* substitutional S at the Ru site of the Σ5 (210)[001] symmetric tilt grain boundary in CsCl-type RuAl, one impurity atom per 1.19 nm²: r2SCAN meta-GGA (remark: not checked against measurements) segregation energy from a substitutional site in bulk RuAl (negative if bound) (most stable site) -2.09 eV